Computed values

* a-SiO2 (4.1 OH/nm²), intact adsorbed MeSO3H, adsorbed at an areal density of 0.69/nm²: r²SCAN on r²SCAN+rVV10 geometries (remark: one small patch, and a learned potential made the glass; the surface is metastable, as it has a lower form) shift of the vacuum level by the adsorbate (relative to the adsorbate-free surface) 0.32 eV